First-principles data

crystal & system & functional & remark & result \\
\hline
cleavage of chlorine from surface-bound Al(CH$_{3}$)$_{2}$ClI, with Al(CH$_{3}$)$_{2}$I and Cl both staying adsorbed, on Al$_{3}$Ti(110) terminated by aluminum & - & harmonic transition-state theory on r2SCAN+rVV10//rev-vdW-DF2 & the same calculation in rev-vdW-DF2 missed its lab check on barriers; an adsorbate has partly split; a lower path, on which other bonds change too, may exist & log10 of the site-normalized backward rate constant in s⁻¹ at unit coverages, 300 °C 5.8 \\
cleavage of iodine from surface-bound SiHI$_{3}$, with SiHI$_{2}$ and I both staying adsorbed, on NiSi$_{2}$(111) terminated by silicon & - & harmonic transition-state theory on RPBE//rev-vdW-DF2 & the saddle is mainly another motion than the bond's breaking & log10 of the site-normalized backward rate constant in s⁻¹ at unit coverages, 300 °C -0.7; log10 of the reactive sticking coefficient at 300 °C -11.7 \\
reaction Cu(acac)2* → Cu(acac)* + acac* on Al-terminated θ-CuAl2(001) precovered with 10.9 O per nm² & 1.83 nm² cell, acac: acetylacetonate & harmonic transition-state theory on rev-vdW-DF2 & this method missed its lab check on clean surfaces' barriers; the surface itself rearranges; a bond is so stretched that an adsorbate may be little more than its pieces; the layer rearranges into a higher form than its reference, and a lower one may exist; an adsorbed state may be short-lived; the layer has a lower arrangement that the search missed; counts from the reactant's rearranged layer; the top may be too high, as its layer is in a higher form than the reactant's; only an estimate, as no saddle converged; further bonds break past the saddle & log10 of the site-normalized backward rate constant in s⁻¹ at unit coverages, 300 °C -4.4 \\
elementary step *MoOCl$_{4}$ + *AlH$_{3}$ → *AlH$_{3}$Cl + *MoOCl$_{3}$ on the Mo(110) surface & - & harmonic transition-state theory on r2SCAN+rVV10//rev-vdW-DF2 & the same calculation in rev-vdW-DF2 missed its lab check on barriers; a bond is so stretched that an adsorbate may be little more than its pieces; the barrier may be far too high, as the path may not begin at the reactant's lowest pose; only an estimate, as no saddle converged & log10 of the site-normalized backward rate constant in s⁻¹ at unit coverages, 300 °C 0.4 \\